DFT results

compound & system & theory & remark & maximum attractive force on the departing H$_{2}$O [eV/Å] & vertical displacement of H$_{2}$O at maximum force [Å] & ejection angle from the surface normal as the H$_{2}$O clears the surface [degrees] & translational kinetic energy of H$_{2}$O parallel to the surface at the moment of escape [eV] & rovibrational kinetic energy of H$_{2}$O as it clears the surface [eV] & kinetic energy E$_{k}$ of the slab as the H$_{2}$O comes free of the surface [eV] \\
\hline
amorphous Al$_{2}$O$_{3}$ bearing OH, reconstructed and then loaded with 5.4 HF per square nanometre & recoil ejection of H2O from the surface, non-covalently held H$_{2}$O, kicked as one body along the outward normal with 1.136 eV, O depth 0.96 Å from the topmost atom, 1.11 nm² cell, 0 K, one trajectory & r2SCAN molecular dynamics & may be off, as the trajectory didn't conserve energy well; a learned potential made the glass & 0.64 & 0.35 & 15 & 0.02 & 0.03 & 0.06 \\